α-cristobalite SiO2(101) with 4.9 single silanols per nm², band of the antisymmetric C-H stretch of CH3 bonded to Hf (2 modes per cell) at the reacting site after the step O-H* + HfCp2Me2 → O-Hf(C5H5)2Me* + CH4, 1.6 nm² cell
functional: DFT-PBEsol
remark: such values missed their lab check in r2SCAN+rVV10; the product may have lower forms
intensity-weighted mean harmonic frequency: 3018 cm^-1